Computed values

We ran RPBE on a single Ru adatom on W(110) with 0.25 ML Mg substituted into the top layer (remark: not checked against measurements; the added element's arrangement is assumed) and found that its E_a for hopping along the fast-diffusion direction is 1.956 eV and its activation barrier for atomic exchange between the adatom and the surface layer is 1.938 eV.
We ran RPBE on an individual Ag atom on the (111) surface of Ir (remark: the same calculation in r2SCAN+rVV10 missed its lab check on barriers) and found that its E_a for hopping along the fast-diffusion direction is 0.087 eV.
When a single Cu atom adsorbed on a pseudomorphic Ti bilayer on Ta(110) is calculated with r2SCAN+rVV10 (remark: not checked against measurements; the added element's arrangement is assumed), the E_a for hopping along the fast-diffusion direction is 0.134 eV.
We ran r2SCAN+rVV10 in VASP on a single Cu adatom on Cu(100) under 3% of biaxial tension (remark: not checked against measurements) and found that its E_a for hopping along the fast-diffusion direction is 0.686 eV.
When an individual Co atom on the (111) surface of Rh is calculated with r2SCAN+rVV10 (remark: this method missed its lab check on barriers; the slab's magnetism may be an artefact), the E_a for hopping along the fast-diffusion direction is 0.128 eV.
We ran r2SCAN+rVV10 on a single Mo adatom on Mo(110) with Pt in a quarter of its top layer (remark: not checked against measurements; the added element's arrangement is assumed) and found that its E_a for hopping along the fast-diffusion direction is 0.975 eV and its activation barrier for atomic exchange between the adatom and the surface layer is 1.144 eV.
We ran DFT (PBEsol) on a single Cu adatom on Ru(0001) with 0.25 ML Ir substituted into the top layer (remark: not checked against measurements; the added element's arrangement is assumed) and found that its E_a for hopping along the fast-diffusion direction is 0.160 eV.
We ran r2SCAN+rVV10 on an adsorbed Ag monomer on Si(100)-(2×1) with one Cl at each end of every surface dimer (remark: this method missed its lab check on barriers; may depend on the cell and k-mesh) and found that its E_a for hopping along the fast-diffusion direction is 0.240 eV and its E_a for hopping along the second-fastest diffusion direction is 0.665 eV.